First-principles data

## SiO2 on Si0.75Ge0.25(001) strained to Si, Si dangling bond (backed by two Si and one Ge, a model of the Pb1 centre) near the interface, 1.0 Å into the Si0.75Ge0.25 from interface 1, total charge 0, reaction: Si-H + NH3 → Si-NH2 + H2
RPBE results
remark: one path at one site in one model; the bonds that change differ from those named; an end point may not be fully relaxed; not checked against measurements
initial-state energy relative to the isolated neutral passivated site and gas-phase NH3: 0.41 eV
energy of the activated complex (ref. charge-neutral passivated site alone and free NH3): 2.35 eV
E_final − [E(isolated neutral passivated site) + E(NH3, gas)]: 0.67 eV